DFT results

Crystal & Space group & Case & Method & Remark & Result \\
\hline
Ni3RhSi8 & Pm-3m & - & LDA & - & DOS within ~0.4 eV of E_F 0.201 states/eV per atom \\
NbNi₂Si₂ & Fmmm & - & HSE06 & - & DOS within ~0.4 eV of E_F 0.325 states/eV per atom \\
Zr4Al & I4/m & - & r2SCAN-L & - & DOS within ~0.4 eV of E_F 1.156 states/eV per atom \\
CaHfZrIr2 & I-4m2 & - & r²SCAN & - & DOS within ~0.4 eV of E_F 0.612 states/eV per atom; maximum zone-centre vibrational frequency of the computational cell 244.0 1/cm; alloy formation enthalpy from the I4/mmm parent compounds CaHf₂Ir₂ and CaZr₂Ir₂ 1.607 meV/atom \\
CN₅Ti₆ & P-3m1 & - & PBEsol & - & DOS within ~0.4 eV of E_F 0.370 states/eV per atom; G_H 204.2 GPa; Young's modulus E in the Hill approximation 497.7 GPa; elastic modulus C11 554.0 GPa; elastic modulus C12 156.2 GPa; elastic modulus C13 175.8 GPa \\
CuMnNi₂ & C2/c & - & r²SCAN & not the ground state & DOS within ~0.4 eV of E_F 0.691 states/eV per atom; degree of spin polarisation around E_F -49.79 %; maximum zone-centre vibrational frequency of the computational cell 297.1 1/cm; maximum spin magnetic moment on a single atom 3.732 μ_B \\
HgScAu2Si2 & Amm2 & - & rMS-RPBEl & - & DOS within ~0.4 eV of E_F 0.289 states/eV per atom \\
AuSn2Bi3 & Cc & - & r2SCAN+rVV10 & - & DOS within ~0.4 eV of E_F 0.217 states/eV per atom \\
copper(II) cyanamide & Cmcm & - & PBEsol+SOC & - & DOS within ~0.4 eV of E_F 0.543 states/eV per atom \\
ordered Zr₀.₅Ti₀.₅Te₃ & Pm & - & HSE06+D3(BJ) & - & DOS within ~0.4 eV of E_F 0.215 states/eV per atom; maximum zone-centre vibrational frequency of the computational cell 279.8 1/cm; alloy formation enthalpy from the P21/m parent compounds ZrTe₃ and TiTe₃ 8.070 meV/atom \\
Ti3Ta2NbFe3Ru3 & Cmm2 & - & PBEsol & - & DOS within ~0.4 eV of E_F 0.706 states/eV per atom; degree of spin polarisation around E_F 38.83 %; G_H 87.60 GPa; Young's modulus E in the Hill approximation 232.9 GPa; maximum spin magnetic moment on a single atom 1.032 μ_B; ν (Hill average) 0.329 \\
Cd₃La₂Y & P-3m1 & - & LDA & - & DOS within ~0.4 eV of E_F 1.064 states/eV per atom \\
VCr & Pm-3m & - & vdW-DF3-opt2 & - & DOS within ~0.4 eV of E_F 1.037 states/eV per atom; ΔE_mix vs. Im-3m V and Im-3m Cr -82.21 meV/atom \\
C₆HfTa₂W₃ & P4/mmm & keeping the HfTa₂Nb₃C₆ lattice & optPBE-vdW & - & DOS within ~0.4 eV of E_F 0.433 states/eV per atom \\
CdPd₅ & P2/m & - & r²SCAN & - & DOS within ~0.4 eV of E_F 0.984 states/eV per atom; maximum zone-centre vibrational frequency of the computational cell 211.2 1/cm \\
Cl₅FO₂W₂ & C2/m & - & HSE06 & - & DOS within ~0.4 eV of E_F 0.444 states/eV per atom \\